DFT results

Crystal & System & Functional & Remark & Passivation reaction energy (negative if exothermic) exchanging atoms with black P and Ge (Fermi level at mid-gap of Si0.25Ge0.75) [eV] \\
\hline
Ge dangling bond (backed by two Ge and one Si) with P in place of the Ge near the interface of SiO2 on relaxed Si0.25Ge0.75(001) & in the Si0.25Ge0.75, 0.5 Å away from interface 2 & DFT-r2SCAN & one site in one model; not checked against measurements & -0.83 \\